compound; case; method; remark; electric quadrupole interaction constant C_Q(⁶⁷Zn) [MHz]
a-InGaZnO4 (cooling rate 270 K/ps); "Zn atom (bonded to 5 O; to 4 O without the defect; 3.49 Å from the defect) at interstitial H (charge -1; as a hydroxyl; nearest metals Zn at 2.5 Å, Ga at 2.8 Å, In at 2.9 Å, Zn at 3.0 Å and Ga at 3.1 Å)"; LAK on r2SCAN geometries; "such values missed their lab check; a learned potential made the glass; metals trap two of the electrons, and in HSE06 such forms are almost never as stable as charge +1; includes a lasting rearrangement of the glass"; -19.4